When Al7As3P4 (R3m) is calculated with r2SCAN, the effective mass of electrons is 0.33 m0.

We ran LDA on CdS (R3m) (+3% axial strain along [1-100] at fixed cross-section) and found that its effective mass of electrons is 0.12 m0. Experimentally, unstrained CdS (P63mc) has an electron mass of 0.21 m_e (average weighted mass).

We ran SCAN+rVV10 on C6H4N2O4 (P21/c) (at 3 GPa) and found that its effective mass of electrons is 2.18 m0.

We ran TASK on CS2 (Pnma) (remark: doubtful) and found that its effective mass of electrons is 1.99 m0.

We ran mTASK on Al4GaN5 (I4/m) (uniaxially strained by -1.5% along [100]) (remark: doubtful) and found that its effective mass of electrons is 0.58 m0.

When BaSiO3 (Pm-3m) (at the lattice parameters of SrSiO3) is calculated with LDA, the effective mass of electrons is 0.32 m0.

When SbGa3Se4Te2 (Cm) (+1.6% axial strain along [100] at fixed cross-section) is calculated with r2SCAN, the effective mass of electrons is 0.58 m0.

We ran PBEsol on CuLiS (Pnma) and found that its effective mass of electrons is 0.28 m0.